According to r2SCAN+rVV10, the CdC₆O₄Cl₂·3H₂O(011) surface (C2/c, monoclinic) (top layer O (out of OH), then H (out of OH) and Cl) has a perpendicular relaxation of the outermost oxygen atoms away from the slab's central plane of -0.08 Å. At the r2SCAN+rVV10 level, the C₇H₆AgF₃N₄O₃S(100) surface (P2₁, monoclinic) (top layer CO, then F) shows a perpendicular relaxation of the outermost oxygen atoms away from the slab's central plane of -0.60 Å and a perpendicular relaxation of the outermost carbon atoms away from the slab's central plane of 0.13 Å. According to r2SCAN+U, the inverse spinel NiAl₂O₄(110) surface (P4₁22, tetragonal) (top layer a half layer of Al, then Ni₂Al₂O₆) has a perpendicular relaxation of the outermost aluminum atoms away from the slab's central plane of -1.20 Å. According to r2SCAN, the SrIrSi₂(001) surface (Cmcm, orthorhombic) (top layer SrIrSi₂, then SrIrSi₂) has a perpendicular relaxation of the outermost strontium atoms away from the slab's central plane of 0.18 Å, a perpendicular relaxation of the outermost iridium atoms away from the slab's central plane of -0.04 Å and a perpendicular relaxation of the outermost silicon atoms away from the slab's central plane of -0.04 Å. At the r2SCAN level, the TbAu₂Si₂(001) surface (I4/mmm, tetragonal) (top layer a half layer of Au, then Si) shows a perpendicular relaxation of the outermost gold atoms away from the slab's central plane of -0.56 Å. At the r2SCAN+rVV10 level, the Ba₃GaS₄Br(010) surface (Pnma, orthorhombic) (top layer Ba, then S) shows a perpendicular relaxation of the outermost barium atoms away from the slab's central plane of -0.36 Å. At the r2SCAN level, the (103) surface of Lu2BiO2 (I4/mmm) (ending in O over Lu2Bi) shows a perpendicular relaxation of the outermost oxygen atoms away from the slab's central plane of 0.04 Å. At the r2SCAN level, the ScCoSi₂(001) surface (Cmcm, orthorhombic) (top layer Si, then ScCo) shows a perpendicular relaxation of the outermost silicon atoms away from the slab's central plane of -0.14 Å. According to r2SCAN, the (001) surface of Ta4NiP (P4/mcc) (ending in half a plane of NiP over 4 Ta) has a perpendicular relaxation of the outermost nickel atoms away from the slab's central plane of -0.02 Å and a perpendicular relaxation of the outermost phosphorus atoms away from the slab's central plane of -0.09 Å. At the r2SCAN level, the SrGa₂B₂O₇(111) surface (Cmcm, orthorhombic) (top layer a half layer of O, then GaB, O, a half layer of O and O) shows a perpendicular relaxation of the outermost oxygen atoms away from the slab's central plane of 0.31 Å. At the r2SCAN level, the SnP₂O₇(11̄0) surface (P1̄, triclinic) (top layer O, then O and PO) shows a perpendicular relaxation of the outermost oxygen atoms away from the slab's central plane of -0.75 Å. According to r2SCAN, the (103) surface of Ir2ZnB2 (I4/mmm) (ending in B over Ir) has a perpendicular relaxation of the outermost boron atoms away from the slab's central plane of -0.29 Å.